1. PdAg3 [I4/mmm], -1.5% uniaxial strain along [001]: GGA-PBE lowest q = 0 optical phonon frequency ν_opt (minus sign if imaginary) 115.8 cm⁻¹
2. LiNbO2 [P63/mmc], +1% (0001) biaxial strain, out-of-plane dimension fixed: MACE-MPA-0 (machine-learned potential) lowest q = 0 optical phonon frequency ν_opt (minus sign if imaginary) 61.34 cm⁻¹